Computed values

LAK on r2SCAN geometries predicts that the F-43m CdTe host with aluminum incorporated at 3.12% of the cadmium lattice positions (4.5×10²⁰ cm⁻³) (periodically repeated neutral impurity, at the pure host's r2SCAN+rVV10 lattice constants, SOC not included) (remark: not checked against measurements) has a height of the Fermi level above the conduction band bottom for rigid-band doping of the pure crystal to the same free-electron density of 0.967 eV and a Fermi-level density of states N(EF) for the same number of electrons in rigid host bands of 2e+21 per eV per cm³.
r2SCAN predicts that MgZnO2 (space group 26, Pmc2₁) with an Ga concentration of 6.6×10²⁰ cm⁻³ on Zn sites (3.12% of them) (ordered alloy, periodically repeated neutral dopants, lattice constants fixed at the undoped r2SCAN values, no SOC) (remark: not checked against measurements) has a Fermi energy measured from the bottom of the conduction band in the dopant-free host with as many added electrons and a uniform neutralizing background of 0.754 eV.
TASK on r2SCAN+rVV10 geometries gives MoTe2 (2H polytype, P63/mmc) containing 4.1×10²⁰ Br atoms per cm³ on 1.56% of its Te lattice sites (bulk layered, fixed cell of the undoped crystal (r2SCAN+rVV10), periodic neutral dopants, 3m site, SOC excluded) (remark: not checked against measurements; another form is close in energy, and other methods may prefer it) a height of the Fermi level above the conduction band bottom for rigid-band doping of the pure crystal to the same free-electron density of 0.061 eV and a Fermi-level density of states N(EF) for the same number of electrons in rigid host bands of 1.2e+22 per eV per cm³.
r2SCAN predicts that Ga_Zn-doped MgZnO2 (Pmc21) at 12.5% site fraction, 2.6×10²¹ Ga/cm³ (ordered alloy, periodically repeated neutral dopants, lattice constants fixed at the undoped r2SCAN values, no SOC) (remark: not checked against measurements) has a height of the Fermi level above the conduction band bottom for rigid-band doping of the pure crystal to the same free-electron density of 1.563 eV and a Fermi-level density of states N(EF) for the same number of electrons in rigid host bands of 3.4e+21 per eV per cm³.